Simulation summary

According to r2SCAN+rVV10, the band of the O-H stretch of hydrogen-bonded OH bonded to Si (2 modes per cell) at the reacting site before the step Hf-O-H* + InMe3 → Hf-O-InMe2* + CH4 (earlier: HfCl4 binds at O-H and loses Cl as HCl, then H2O replaces the grafted group's Cl with OH, releasing HCl (three times)) on α-cristobalite SiO<sub>2</sub>(101) surface with 4.9 single silanol groups per nm² (1.6 nm² surface cell) has an average length of the bonds undergoing the stretching vibration of 0.983 Å, a Cartesian harmonic force constant k coupling the two atoms along their bond of 39.5 eV/Å² and a H···O hydrogen-bond length of 1.77 Å.